Computed values

Calculations on the reaction SiH3Cl* → SiH2Cl* + H* on Si-terminated CoSi2(111) precovered with 5.4 SiCl per nm² (1.12 nm² cell) with harmonic transition-state theory on optB88-vdW//rev-vdW-DF2 (remark: the same calculation in rev-vdW-DF2 missed its lab check on clean surfaces' barriers; DFT didn't follow the whole path) yield a log10 of the forward rate coefficient in s⁻¹ at 200 °C of 3.1, a log10 of the forward rate coefficient in s⁻¹ at 300 °C of 4.5, a log10 of the forward rate coefficient in s⁻¹ at 400 °C of 5.5 and a log10 of the reverse rate coefficient in s⁻¹ per surface site at 300 °C, for unit coverages of the reacting species of 2.8.

Calculations on one triplet O2 molecule in densified a-SiO₂ (at one cell's lowest site, centred 2.96 Å from the nearest atom of the undisturbed glass, closest contact O to O 2.88 Å) with PBE0-D3(BJ) on r2SCAN+rVV10 geometries (remark: not checked against measurements; the glass is a bond-switching model; the search can miss sites where the gas takes an electron or reacts) yield a ΔE_sol (free gas → dissolved state, negative if exothermic) of -0.16 eV.

Calculations on an O atom (bonded to 4 In; 2.84 Å from the defect) at interstitial H (charge -1; as H on metal; nearest metals In at 1.9 Å, In at 2.3 Å, In at 2.7 Å, In at 3.2 Å and Ga at 3.4 Å) in amorphous oxide of In and Ga in the atomic ratio 1:1 with r2SCAN (remark: not checked against measurements; a learned potential made the glass; usually not the lowest form at this charge; without the cell's charged background, about 0.2 eV higher per unit of positive charge; with the core hole its sign may differ) yield an initial-state O 1s core-level shift (CLS) from the mean O binding energy in the defect-free film of 0.07 eV and an initial-state ΔBE(O 1s) vs. the same atom without the defect of 0.01 eV.

Calculations on B on Si's site next to a vacancy of O in Si2N2O (Cmc21) (charge -1, atom: Si with 3 N at 1.84 to 1.86 Å, 1.3 Å from the defect) with HSE06 ΔSCF on r2SCAN geometries (remark: such values missed their lab check; the frozen core may make Si's shifts 10 to 20% too large) yield a Si 2p core-level shift (CLS) referenced to the ideal bulk crystal of -2.73 eV.

With ωB97M-V//ωB97X-D3(BJ), we obtain for the gas-phase abstraction pathway from SiH₂Cl₂ + NH₂ to SiHCl₂ + NH₃ an enthalpy change from reactants to products at 298 K of -61.2 kJ/mol, a ΔG_rxn (100 °C, 1 bar) of -64.0 kJ/mol, a ΔG_rxn (200 °C, 1 bar) of -64.6 kJ/mol, a ΔG_rxn (300 °C, 1 bar) of -65.1 kJ/mol and a ΔG_rxn (400 °C, 1 bar) of -65.6 kJ/mol.

Calculations on Ru at the Σ5 [001] symmetric tilt grain boundary with (310) boundary plane in fcc Rh (substituting for Rh, 1.09 solute atoms per nm²) with r2SCAN yield a d_min(Ru-Rh) of 2.61 Å, a net Bader charge of the Ru solute atom of 0.27 e and a segregation-induced normal expansion of the grain boundary, relative to the undecorated boundary of 0.00 Å.

With HSE06, we obtain for Li₂AgSn (F-43m, #216) (r2SCAN structure) a ρ₀λ figure of merit in the constant-mean-free-path approximation of 12.2 ×10⁻¹⁶ Ω m².

With r2SCAN+rVV10//rev-vdW-DF2, we obtain for the reaction MoOCl3* + AlH3* → AlH3Cl* + MoOCl2* on Mo(110) (remark: the same calculation in rev-vdW-DF2 missed its lab check; only an estimate, as no saddle converged; further bonds break past the saddle) a reaction barrier referenced to the separately adsorbed reactants of 0.95 eV.

Calculations on Feᵢ migration in m-HfO₂ (path: the lowest for long-range travel, charge +3) with PBEsol (remark: a change of spin could lower the barrier; a rival form or path lies close; not checked against measurements) yield a migration volume (positive if pressure raises the barrier) of 7.1 Å³.

Calculations on the reaction MoCl₅(g) + 13/4 SiH₂I₂(g) → MoSi₂(s) + 5/4 SiCl₄(g) + 13/2 HI(g), per MoCl₅ consumed with ωB97M-V with measured sublimation enthalpies and rev-vdW-DF2's formation energy of the solid (remark: this method missed its lab check) yield a ΔH_rxn(298 K) of -2.73 eV.

Calculations on an added copper atom in sp²-hybridized amorphous BN (charge +1, mean over cells) with DD-PBE0 on r2SCAN geometries (remark: not checked against measurements; the glass is a bond-switching model; the guest binds to a flaw of the glass in some cells; may be too low, as a lower state was found) yield an Em for migration 10 Å away from the lowest-energy site of 1.95 eV.

With ωB97X-D3(BJ), we obtain for the reactant complex of the gas-phase ligand exchange Si(CH3)3(N(CH3)2) + SiH2Cl2 → SiCl(CH3)3 + SiH2ClN(CH3)2 (singlet) a Si-N internuclear distance for the bond formed in going from reactants to products of 2.31 Å and a Mayer bond order for the silicon–nitrogen bond established in the course of the reaction of 0.34.

With ωB97M-V//ωB97X-D3(BJ), we obtain for gaseous TaF5(OMe2) (name: (dimethyl ether)pentafluorotantalum) (remark: not checked against measurements) a vertical IP of 11.94 eV, an adiabatic ionization energy (AIE) with the cation as a loose complex of fragments of 10.55 eV, an EA_ad of 0.51 eV and a vertical detachment energy of the anion of 1.39 eV.

With r2SCAN ΔSCF, we obtain for Ga_Mg in rock-salt MgO (charge -1, atom: Mg with 6 O at 1.95 to 2.12 Å, 4.3 Å from the defect) (remark: such values missed their lab check, which had only other elements; the frozen core may make Mg's shifts 10 to 20% too large) a Mg 2p core-level shift (CLS) referenced to the ideal bulk crystal of -0.75 eV, an initial-state term of ΔEB(Mg 2p) (defective minus perfect crystal) of -0.63 eV and a screening contribution to the Mg 2p binding-energy shift with respect to the pristine crystal of -0.12 eV.

Calculations on Hᵢ in monoclinic ZrO₂ (P2₁/c, #14) (charge 0, spin 1/2, about C1 symmetry) with DD-PBE0 on HSE06 geometries (remark: this charge is never the stable one) yield a sum of H atomic spin populations of 0.01 electrons, a sum of O atomic spin populations of 0.30 electrons and a sum of Zr atomic spin populations of 0.69 electrons.

Calculations on the association complex formed by Ti(CH₃)Cl₃ and BH₃ in the gas phase before they exchange ligands to yield TiH(CH₃)Cl₂ and BH₂Cl (singlet) with r2SCAN-D4//ωB97X-D3(BJ) (remark: not checked against measurements) yield a H(298 K) − ΣH(free reactants, 298 K) of -151.8 kJ/mol.